crystal & case & method & remark & Bader charge of the Hf atom [e] & total Bader charge of the ligands [e] & outward displacement of the Hf atom [Å] & length of the Hf atom's shortest bond to the surface [Å] & number of the Hf atom's remaining bonds to the surface \\
\hline
amorphous HfO₂ (6.7 F nm⁻²) & top Hf atom (originally bonded to 5 F and 1 O) carrying 1 HCOO (the surface has 1 F fewer), in-plane supercell area: 1.19 nm2 & r2SCAN+rVV10 & one patch of a glass that a learned potential made; the surface is metastable, as it has a lower form & 2.78 & -0.69 & 0.07 & 1.94 & 4 \\